Computed values

free-standing HfO2 slab (parent phase: monoclinic P21/c, orientation: (001), cation layers: 6), 2×1, bare, 1 Ce for Hf per cell (53 Å²), dopants in the cation layer just beneath the outermost one / r²SCAN+rVV10 (remark: this method missed its lab check) / Ce segregation energy relative to the film center, negative when favorable: -0.146 eV per Ce
zinc-blende AlAs (space group F-43m), Si on Al's site next to Si on Al's site, charge 0, Cs symmetry, local vibrational mode: the 5th highest of 6 found about its light atoms, mostly of atoms other than the defect's Si and Si, in a phonon gap / r2SCAN (remark: the defect has a further local mode, which wasn't calculated) / normalized kinetic energy distribution (KED) weight in the mode for a neighboring Al atom 2.92 Å away from the defect's Si: 0.51 / fractional contribution of a nearby arsenic atom to the kinetic energy of the mode (greater of 2 such contributions): 0.15 / normalized kinetic energy distribution (KED) weight in the mode for a neighboring Al atom 2.96 Å away from the defect's Si: 0.09 / normalized kinetic energy distribution (KED) weight in the mode for a neighboring Al atom 2.98 Å away from the defect's Si: 0.03 / fraction of the mode's kinetic energy on a nearby As atom (smaller contribution of 2 such atoms): 0.03 / normalized kinetic energy distribution (KED) weight in the mode for a neighboring As atom 2.40 Å away from the defect's Si: 0.02